First-principles data

Task: estimate the PET-OMat-S (machine-learned potential) result for rhombohedral Ga2AlB2P5 (space group R3m, no. 160) (using the Ga2AlB2As5 cell parameters).
Answer: softest optical mode frequency at q = 0 (negative if unstable) 66.42 cm-1

Task: estimate the r²SCAN result for tetragonal Cu2AlBSe4 (space group I-4, no. 82).
Answer: softest optical mode frequency at q = 0 (negative if unstable) 69.25 cm-1, average lattice thermal conductivity at room temperature 5.035 W m-1 K-1, basal-plane (⊥ c) lattice thermal conductivity at room temperature 4.776 W m-1 K-1, c-axis phonon thermal conductivity κph at room temperature 5.551 W m-1 K-1 and average κL at room temperature (isotopically pure) 5.118 W m-1 K-1